First-principles data

formula; symmetry; method; remark; ΔHf [eV per atom]; lab value
D0a MoNi3; -; PBEsol; -; -0.12; -
SrMg2Ag4; I4/mmm, no. 139; r2SCAN+SOC; doubtful: it includes the strain energy of another functional's geometry; -0.23; -
SrMn2SiGe; Cmcm, no. 63; PBEsol; doubtful: it relaxed to a cell whose proportions differ from the given one's by over 8%; -0.33; -
Cs2SnHg2Te4; C2/m, no. 12; r2SCAN; -; -0.64; -
InGa3N3As; Cm; HSE06; doubtful: it includes the strain energy of another functional's geometry; -0.05; -
Zr2NiSi2; C2/m, no. 12; LDA; doubtful: it includes the strain energy of another functional's geometry; -0.96; -
GeSb3; R-3m, no. 166; PET-OMat-S (machine-learned potential); -; 0.09; -
Ba3EuTi4O10; I4/mmm, no. 139; MACE-MPA-0 (machine-learned potential); -; -2.96; -
ScGeO; P4/nmm; vdW-DF-C09; doubtful: it includes the strain energy of another functional's geometry; -2.31; -
Hf2VGe2; P4/mbm, no. 127; r2SCAN; -; -0.64; -
Mg13Mn; C2/m, no. 12; PET-OMat-S (machine-learned potential); not the ground state; 0.06; -
Au2SeSO8; P-4; BLYP; doubtful: it includes the strain energy of another functional's geometry; -0.23; -
MgHf12In3; P4/mmm, no. 123; PET-OMAD-S (machine-learned potential); -; -0.11; -
AuAg; P-6m2, no. 187; r2SCAN; -; -0.06; Ag0.5Au0.5 (alloy, Fm-3m): formation enthalpy = -0.95 kcal/mol (solid solution)
TeO3; R-3c; r2SCAN; -; -0.93; formation enthalpy = -352 kJ/mol, or -0.911 eV/atom
SrCa5Ni3Si9; Amm2, no. 38; r2SCAN; -; -0.51; -
Mg4Pt2Ag; R-3m, no. 166; LDA; doubtful: it includes the strain energy of another functional's geometry; -0.59; -
ordered GaSb0.25P0.75; P63mc, no. 186; HSE06; -; -0.39; -
zirconium oxide; Pca21, no. 29; LDA; doubtful: it includes the strain energy of another functional's geometry; -3.82; ZrO2 (baddeleyite, P21/c): formation enthalpy = -1100.6 kJ/mol, or -3.8022 eV/atom (298 K)
AgPSe; Pnma, no. 62; r2SCAN+SOC; -; -0.08; -
Y2Zn6Ge3; P-62m; r2SCAN+rVV10; doubtful: it includes the strain energy of another functional's geometry; -0.45; -
ordered NbW0.5Mo0.5; Fm-3m, no. 225; SevenNet-0 (machine-learned potential); -; -0.19; -
Ni2Cu3Al4In; Cm, no. 8; r2SCAN; -; -0.28; -
CsFe2SbP; Cmcm, no. 63; TM; doubtful: it includes the strain energy of another functional's geometry; -0.18; -
RaAgSF; P4/nmm; HSE06; -; -2.10; -
Cr2Ga2SeS5; Cm, no. 8; vdW-DF2; -; -0.77; -
Ti2W3; R-3m, no. 166; PBEsol; -; -0.07; -
Co4In3Sn4Pb; Amm2, no. 38; PBEsol; -; -0.04; -
Zr2Ni2Sb; P4/mbm, no. 127; AM05; doubtful: it includes the strain energy of another functional's geometry; -0.58; -
La2GaN3; C2/c; LDA; doubtful: it includes the strain energy of another functional's geometry; -1.36; -
YCuBC; P4/nmm, no. 129; HSE06; doubtful: it includes the strain energy of another functional's geometry; -0.39; -
BiSbAs2Se2; C2/m; GAM; doubtful: it includes the strain energy of another functional's geometry; 0.01; -